## rock-salt LiCl (Fm-3m)
RPBE results
remark: of the electrons alone, at long wavelengths
refractive index: 1.68
birefringence: 0.000
observed: refractive index = 1.662 (at 589 nm, 298 K)